Co2C (Pnnm), (100) surface, 10.8 Å film / LDA (remark: doubtful: it includes the strain energy of another functional's geometry) / surface energy σ: 2.97 J/m^2
Cu6Ni (C2/m), (100) face, 4.1 Å thick layer / LDA / vacuum work function: 5.08 eV